DFT results

According to HSE06 with spin-orbit coupling, tin arsenide (SnAs) in C2/m has a calculated E_g of 0.5 eV.
At the r²SCAN level, silver subfluoride (Ag2F) shows a shear modulus of 22 GPa and an elastic modulus (E) of 61 GPa.
According to r²SCAN, CsCdAl2As3 in Ama2 has a formation energy per atom of -0.6 eV atom⁻¹.
At the r²SCAN level, KMg2(BF4)F4 in P21/m shows a calculated E_g of 7.7 eV.
According to r2SCAN+rVV10, the (0001) surface of Al2S3 in R3m (remark: may be polar) has an E_surf of 0.3 J/m².
According to B3LYP, BiCu16Zn7AlGe7S32 in Cm has a formation energy per atom of -0.6 eV atom⁻¹.
According to r2SCAN+rVV10, lithium magnesium silicide (Li4MgSi2) in R-3m has a calculated E_g of 0.0 eV.
According to HSE06, MgSe in Cmc21 has a calculated lowest direct bandgap of 3.00 eV. Measurements on MgSe (zinc blende, F-43m) find a band gap of 4.05 eV (300 K).
At the r²SCAN level, a (321)-oriented surface of scandium silicide (Sc4Si3) in I-43d shows an E_surf of 1.5 J/m².
At the r2SCAN+rVV10 level, a (113)-oriented surface of TiCoGa4Al intermetallic in P4/mmm (spin polarisation off) shows an E_surf of 1.5 J/m².
At the r²SCAN level, titanium vanadium oxide (Ti3VO6) in Pc shows a cell volume per atom of 10 Å3/atom.
At the r²SCAN level, Ti3CuAu2 intermetallic in P21/m shows a calculated E_g of 0.0 eV.
At the r²SCAN level, MgAl2SiC3 in Pnma shows a ρ of 3.08 g cm⁻³ and an E_coh per atom of 5.38 eV atom⁻¹.
According to r²SCAN, ordered Mg0.5Zn0.5O in R-3m has a ρ of 5.31 g cm⁻³, an E_compound − E_competing phases of 50 meV per atom and an E_coh per atom of 4.47 eV atom⁻¹.
At the r²SCAN level, ordered NiGa0.75Al0.25 in Im-3m shows a ρ of 8.24 g cm⁻³, an E_compound − E_competing phases of 31 meV per atom, an E_coh per atom of 4.28 eV atom⁻¹ and a D(E_F) of 0.41 per eV per atom.
At the the study of doping limits (r2SCAN+rVV10, against HSE06's band edges) level, indium gallium arsenide (InGa2As3) in Cmc21 shows a lowest Fermi level attainable by p-type doping, referenced to the VBM of -0.95 eV and an n-type pinning energy below the CBM of -0.48 eV.
According to r2SCAN+U, scaled to measurement, strontium beryllium fluoride (SrBeF4) in I41/a has a r2SCAN+U-derived photon energy of Mn(II) emission of 2.47 eV.
According to r2SCAN+U, cobalt scandium oxide (CoSc2O4) in P4122 has a calculated E_g of 2.9 eV.
At the r²SCAN level, a (111)-oriented surface of Ir15Ga16 intermetallic in Fm-3m shows an E_surf of 1.6 J/m².
At the r²SCAN level, calcium magnesium gallium telluride (CaMgGa4Te8) in P-4 shows a cell volume per atom of 34 Å3/atom.
According to r²SCAN, KMg2V4Si8O24 in P2/m has a magnetic moment of 0.0 μB per atom.
According to the study of adsorption in HSE06 (starting from r2SCAN's structures), a (11-20)-oriented surface of SrLaPTe in R3m (remark: at this coverage) has a H adsorption energy (HSE06) of 0.36 eV.
According to r²SCAN, ErTmAu2 intermetallic in Fm-3m has a formation energy per atom of -1.0 eV atom⁻¹.
At the r²SCAN level, VMn8Si2B9 in Cmcm shows a formation energy per atom of -0.5 eV atom⁻¹.